First-principles data

r²SCAN on rescaled PBEsol geometries run on Pt [Fm-3m, cubic], isolated [110] wire in vacuum, 0.74 nm in diameter,, 8 atoms per unit cell, competing magnetic state with local moments up to 0.46 μ_B summing to 2.26 μ_B (remark: functionals differ widely on its moments) finished: relative energy per 8-atom cell (above its spin state with moments of up to 0.74 μB that sum to 3.43 μB) = 0.004 eV